Computed values

Task: estimate the r²SCAN result for M-type LuTaO₄.
Answer: total magnetic moment per atom 0.0 μB/atom

Q: What does HSE06 defect energies in mass action give for 550 °C-annealed WSe₂ with a MoSe₂ content of 20% and niobium doping of 10^20.65 cm⁻³ (growth conditions: 1100 °C, anion share 0.75, 10^−4 bar hydrogen)?
A: The log₁₀ of the valence-band hole concentration in cm⁻³ is 20.65 and the dopant supersaturation is -0.247 eV.

Task: estimate the r²SCAN result for monoclinic Ba₂AuAl(100) [P2₁/m].
Answer: γ_surf 0.4 J/m²

Q: What does r²SCAN give for hexagonal Cu₂Ga [P6̄2m]?
A: The theoretical density is 8.68 g/cc, the ΔE vs. competing phases is 32 meV atom⁻¹, the cohesive energy is 3.62 eV per atom and the total density of states (TDOS) at E_F is 0.26 per eV per atom.

Q: What does our DFT code (PBEsol) give for AlN: AlN with 1 Sc and 2 H added, and 1 Al removed, in charge state +2, structure b4c6c9?
A: The energy referenced to the starting point is -0.15 eV.

Task: estimate the r²SCAN result for rhombohedral Y₃CNF₂ [R3m].
Answer: E_f -2.5 eV per atom

Q: What does r²SCAN give for rhombohedral BaTh₃Au₂Ge₄ [R3̄m]?
A: The cell volume per atom is 27 Å³/atom.

Q: What does GGA-PBE give for orthorhombic La₃Ru [Pnma]?
A: The cell volume per atom is 31 Å³/atom.

Q: What does VASP (PBEsol) give for Ga-doped Si (10^17 cm⁻³) grown at 1200 °C (remark: in holes, at the solubility limit)?
A: The log₁₀ of the upper limit on doping in cm⁻³ is 20.35.

Task: estimate the VASP (PBEsol with hybrid band edges) result for WS₂ with 10^20.7 tantalum dopant atoms per cubic centimetre, synthesized at 1000 °C with the anion share set to 0.5 (remark: an upper limit).
Answer: log10(compensating charge concentration [cm^-3]) 12

Task: estimate the r2SCAN+rVV10 result for the (111) surface of CsAu4InS4 [P42/nmc] (remark: perhaps lowered by a distortion).
Answer: γ_surf 0.5 J/m²

Task: estimate the r²SCAN result for orthorhombic BaZnO₂ [Pnma].
Answer: E_f -2.2 eV per atom

Q: What does ΔSCF with r2SCAN (spin-purified singlet) give for hBN co-doped with C (B sites (1,0), (1,1) and N sites (0,0), (1,-1)), O (N site (-1,-1)) and Be (B site (-1,-1)) at (−1, −1)% applied strain?
A: The zero-phonon line (ZPL) is 3.129 eV.

Task: estimate the GGA-PBE result for CsCl-type YTl [Pm3̄m].
Answer: E_f -0.4 eV per atom

Task: estimate the DFT code (PBEsol) result for Si: the Si(001) surface with 1 B, 2 P and 2 H added, and 2 Si removed, structure 28fdd9.
Answer: energy referenced to the starting point -0.34 eV

Task: estimate the r2SCAN+rVV10 result for triclinic TaS₂I₂ [P1̄].
Answer: theoretical density 5.77 g/cc, ΔE vs. competing phases 25 meV atom⁻¹ and cohesive energy 4.18 eV per atom

Task: estimate the r²SCAN result for tetragonal Ir₃Be₂ [I4/mmm].
Answer: total magnetic moment per atom 0.0 μB/atom

Q: What does r2SCAN+rVV10 give for ψ-Au₃In₂?
A: The theoretical density is 13.10 g/cc, the ΔE vs. competing phases is 17 meV atom⁻¹, the cohesive energy is 3.55 eV per atom and the total density of states (TDOS) at E_F is 0.25 per eV per atom.

Task: estimate the VASP (PBEsol with hybrid band edges) result for a crystal of GaP with zinc doping of 10^16.75 per cm³, thermally annealed at 550 °C following 850 °C growth at anion share 0.3 under hydrogen at 10^−1 bar.
Answer: log₁₀ of the valence-band hole concentration in cm⁻³ 16.73, acceptor level measured from the valence-band edge 0.0451 eV, log10 of the solid solubility limit in atoms/cm³ 19.24 and dopant supersaturation -1.01 eV

Task: estimate the HSE result for tetragonal TlAl₄P₃S₂ [P4̄m2].
Answer: calculated smallest direct band-gap energy E_g,dir 2.34 eV

Task: estimate the RPBE harmonic vibrations result for Ir(111) with a surface layer of Cu₃Au (T = 400 °C, strain = +1.5%).
Answer: stretching frequency ν(M–CO) at the on-top site 389 1/cm and C–O stretch frequency of on-top CO 2048 1/cm

Task: estimate the VASP (PBEsol with hybrid band edges) result for a crystal of GaAs with zinc doping of 10^20.5 per cm³, thermally annealed at 500 °C following 1000 °C growth at anion share 0.4 under hydrogen at 10^−2 bar.
Answer: log₁₀ of the valence-band hole concentration in cm⁻³ 20.20, log10 of the solid solubility limit in atoms/cm³ 20.13 and dopant supersaturation 0.106 eV

Task: estimate the HSE06+D3 result for CdI2-type GeI2 [P-3m1].
Answer: total magnetic moment per atom 0.0 μB/atom

Task: estimate the GGA-PBE result for the (10-12) surface of BaCuAs [P63/mmc].
Answer: work function φ 2.9 eV

Task: estimate the r2SCAN+rVV10 result for cubic ScRu₂Sb [Fm3̄m].
Answer: calculated band-gap energy 0.0 eV

Q: What does r²SCAN give for La2LuScO6 [R3]?
A: The theoretical density is 6.95 g/cc, the ΔE vs. competing phases is 32 meV atom⁻¹ and the cohesive energy is 7.10 eV per atom.

Task: estimate the HSE result for tetragonal Li₂BaCaH₆ [I4̄2m].
Answer: calculated band-gap energy 3.0 eV

Q: What does our DFT code (r2SCAN) give for the Pt-first type-A NiSi₂ contact to 3 × 10²⁰ cm⁻³ doped Si?
A: The E_F depth into the slab bands is 0.00 eV, the log10 specific contact resistivity, n-type is -8.97 Ω cm² and the log10 of the p-type specific contact resistivity is -8.77 Ω cm².

Q: What does r²SCAN give for La2Al3Si [Pmm2]?
A: The E_f is -0.6 eV per atom.

Task: estimate the Band-to-band tunnelling model with HSE06 gap and PBE momentum matrix elements result for 20 µm of 2H-BAs, doped to 3.7e15 cm⁻³ (remark: an upper limit).
Answer: common logarithm of the tunnelling current at the onset of breakdown -20 A/cm²

Q: What does HSE give for Pt3B12S8 [R-3m]?
A: The calculated smallest direct band-gap energy E_g,dir is 0.83 eV.

Q: What does r²SCAN give for cubic LiRuSn₂ [Fm3̄m]?
A: The theoretical density is 8.35 g/cc, the ΔE vs. competing phases is 84 meV atom⁻¹, the cohesive energy is 3.77 eV per atom and the total density of states (TDOS) at E_F is 0.39 per eV per atom.